Simulation summary

Task: estimate the DFT-PBEsol result for the $\mathrm{C_{i}}^{×}$ defect in CoRu$_3$ (P$\bar{6}$m2) (simulation box of 36 atoms).
Answer: electronic DOS in a window of about ±0.4 eV centered on the Fermi energy 0.936 states/eV per atom, spin polarization P close to the Fermi level -2.73 % and highest spin moment of any atom 1.282 μB

Task: estimate the DFT-HSE06 result for CaFePN (P4/nmm).
Answer: electronic DOS in a window of about ±0.4 eV centered on the Fermi energy 0.208 states/eV per atom

Q: What does DFT-r2SCAN give for the Au$_3$Pd$_2$La$_2$ (001) surface (C2/m) (20.1 Å thin film)?
A: The electronic DOS in a window of about ±0.2 eV centered on the Fermi energy is 0.421 states/eV per atom.

Q: What does DFT (LDA) give for the CuHfGe$_2$ (100) surface (P4/nmm) (5.6 Å thin film)?
A: The electronic DOS in a window of about ±0.2 eV centered on the Fermi energy is 0.657 states/eV per atom.

Q: What does WC give for FeRuSrO$_6$ (P312) (remark: doubtful)?
A: The highest spin moment of any atom is 1.828 μB.

Q: What does PBEsol+SOC give for AlPd$_8$Fe$_2$ (C2/m)?
A: The magnetic moment per atom is 0.71 μB/atom.

Q: What does r²SCAN+rVV10 give for the $\mathrm{W_{Se}}^{×}$ defect (next to 3 W) in WTaSe$_4$ (P$\bar{6}$m2) (simulation box of 24 atoms)?
A: The electronic DOS in a window of about ±0.4 eV centered on the Fermi energy is 0.497 states/eV per atom.

Q: What does r²SCAN+rVV10 give for the Co$_4$HfGe$_6$ (001) surface (I$\bar{4}$2m) (12.8 Å thin film)?
A: The calculated band-gap energy is 0.00 eV.

Q: What does rSCAN give for the $\mathrm{V_{Rh}}^{×}$ defect in Ga$_5$RhSc (P4/mmm) (28-atom supercell, referenced to the pure elements) (remark: doubtful: it includes the strain energy of another functional's geometry)?
A: The defect formation energy is 2.47 eV.

Task: estimate the DFT (LDA) result for the $\mathrm{V_{Ni}}^{×}$ defect in NiRh$_7$ (Fm$\bar{3}$m) (simulation box of 32 atoms).
Answer: electronic DOS in a window of about ±0.4 eV centered on the Fermi energy 1.552 states/eV per atom

Q: What does rev-vdW-DF2 give for the Rh$_3$Y$_2$Mg (10$\bar{1}$0) surface (P$\bar{3}$m1) (4.0 Å thin film)?
A: The calculated band-gap energy is 0.00 eV.

Task: estimate the DFT-r2SCAN result for Ni$_7$Fe$_5$ (C2/m).
Answer: magnetic moment per atom 1.60 μB/atom